1. free-standing (-111) slab of monoclinic (P21/c) Hf0.5Zr0.5O2 with 6 cation layers, Hf and Zr in alternate planes, with 2 H2O taken up on each face, doped with 2 Gd for Hf and 1 O vacancy per 44 Å² cell, dopants in the second cation layer at the face with the higher vacuum level before doping: r²SCAN on r²SCAN+rVV10 geometries (remark: not checked against measurements; sensitive to the arrangement of H) vacuum-level offset relative to its undoped value (high-E_vac face minus low-E_vac face, labelled prior to doping) -0.43 eV